{"formula": "CrB-type ZrNi", "xc": "DFT (r2SCAN)", "shear modulus G [GPa]": 39, "Young's modulus (Y) [GPa]": 107}
{"formula": "Sc2CoCuSn2", "sg": "Pmc21, No. 26", "xc": "DFT (r2SCAN)", "shear modulus G [GPa]": 45, "Young's modulus (Y) [GPa]": 117}